Calculated properties

- Hf2Mn2Si5Ti2 (Ibam): GGA-PBE magnetization M 0.00 Bohr magnetons per atom
- Cu4Fe (R-3m): optB88-vdW magnetization M 0.51 Bohr magnetons per atom; vs experiment: Fe0.2Cu0.8 (alloy, fcc, Fm-3m): saturation moment per atom 0.61 μB (nanostructure, per Fe atom, extrapolated to 0 K, nanocrystalline metastable alloy, magnetization)
- Nb5Mn5Si6 (P31m), at 2 GPa: r²SCAN magnetization M 0.87 Bohr magnetons per atom
- B4CrMn (Pmmm): r²SCAN (remark: not the ground state) magnetization M 0.29 Bohr magnetons per atom
- ScBi2FeO6 (R3), -1% biaxial strain in the (0001) plane: HSE magnetization M 0.50 Bohr magnetons per atom
- Fe4O11Sr2Y2 (Cmmm): r²SCAN magnetization M 0.00 Bohr magnetons per atom
- Zr2VN3 (C2/m), +2% biaxial strain in the (001) plane, other dimensions held: GGA-PBEsol magnetization M 0.00 Bohr magnetons per atom
- RuNiAg2 (P4/mmm): GGA-PBE magnetization M 0.45 Bohr magnetons per atom
- potassium iron trifluoride (KFeF3) (P4/mmm), at 1.5 GPa: GGA-PBEsol magnetization M 0.00 Bohr magnetons per atom
- O4Ru3 (I4_1/amd), in the Fe3O4 lattice: GGA-PBEsol magnetization M 0.09 Bohr magnetons per atom
- Co4CuTa2Ti3 (P4mm): r²SCAN magnetization M 0.47 Bohr magnetons per atom
- Co3F12MnRb2 (R-3m): r²SCAN magnetization M 0.33 Bohr magnetons per atom
- K3NiO4Rb3 (P6_3mc): PBE+U magnetization M 0.18 Bohr magnetons per atom
- Fe2NiPt (P4/mmm): RPBE magnetization M 1.69 Bohr magnetons per atom
- CrNa2O3Rb (Pnma): r²SCAN magnetization M 0.43 Bohr magnetons per atom
- Fe3LaSi2 (P6/mmm): GGA-PBEsol magnetization M 0.52 Bohr magnetons per atom